DFT results

- Sc2Pt9Ga [No. 123]: PBEsol volume 15.2 Å³ per atom
- La2SbSe [P4/mmm]: PBEsol volume 30.6 Å³ per atom